{"compound": "aqueous [Ga(C3H4N2)(H2O)5]³⁺ ion", "system": "octahedral, singlet, ligand bound by 1 ring N, protonated at ring N; ligand, in any protonation state: pyrazole", "method": "B3LYP-D4/C-PCM with no outer waters", "Ga–N(ring) bond length [Å]": 1.990, "minimum Ga–O(H2O) bond distance [Å]": 2.001, "longest Ga–OH2 bond length [Å]": 2.021}
{"compound": "aqueous [Ga(C3H4N2)(OH)(H2O)4]²⁺", "system": "octahedral, singlet, ligand bound by 1 ring N, protonated at ring N; ligand, in any protonation state: pyrazole", "method": "B3LYP-D4/C-PCM with no outer waters", "Ga–N(ring) bond length [Å]": 2.018, "Ga–OH distance [Å]": 1.863, "minimum Ga–O(H2O) bond distance [Å]": 2.057, "longest Ga–OH2 bond length [Å]": 2.066}